Simulation summary

1. polar orthorhombic (Pca21) Hf0.5Zr0.5O2 with N on 3.12% of the anion sites and compensating vacancies on 1.56% of the O sites, (111) film at -2% biaxial strain, one quasi-random Hf16Zr16O61N2 cell, uniform polarization reversal with the polar and spacer layers swapping roles: r2SCAN (remark: not checked against measurements) switching barrier 58.5 meV per formula unit, energy of the reversed state relative to the start, with the dopants left in place 40.6 meV per formula unit, spontaneous polarization (half the charge switched along c) 52.8 μC/cm²